diffusion of the pair of substitutional C and a vacancy on Si sites along the (114)[1-10] symmetric tilt grain boundary in C11b WSi2
functional: r²SCAN
remark: not checked against measurements
energy of the defect at the boundary minus that of the same defect in bulk WSi2: -3.18 eV